Calculated properties

crystal	case	method	mean Cl-Mo bond length between it and the substrate before the kick [Å]	net Bader charge of the kicked chlorine atom prior to recoil [e]	average net atomic charge (Bader) per Mo atom bonded to it before the recoil is applied [e]
initially bare Mo(100), then modified (added Cl: 1.3 per nm²)	recoil ejection of Cl from the surface, kick along the outward normal to the Cl atom, which has 2 Cl-Mo bonds to the surface and is outermost, 0.79 nm² cell at 0 K	r2SCAN	2.50	-0.62	0.19